B2C6Co6V7 (P6/m, #175)
functional: DFT-PBE
ΔHf: -0.1 eV per atom